Simulation summary

Q: What does MACE-MPA-0 (machine-learned potential) give for tetragonal Sr2BiTaO6 (space group No. 123)?
A: The V/N is 15.6 Å3/atom.

Task: estimate the PBE+D3(BJ) result for SnZrGe2Se8 (space group Pmm2).
Answer: distance from Se to its farthest first-shell neighbor 2.794 angstrom

Q: What does PBEsol give for GaSc3O6 (space group R3) (-2% biaxial strain in the (0001) plane)?
A: The calculated band gap is 4.36 eV.

Q: What does TPSS give for hexagonal Sc2BiAlO6 (space group No. 187)?
A: The conduction-band effective mass is 0.66 m_0.